Computed values

Sn5SiGe6 (P3m1), +3% biaxial strain parallel to (11-20); DFT-PBEsol; V/N 28 Å³/atom
IrNi3Ge2Si2 (Pm), +3% biaxial strain in the (001) plane; MACE-MPA-0 (machine-learned potential); V/N 14 Å³/atom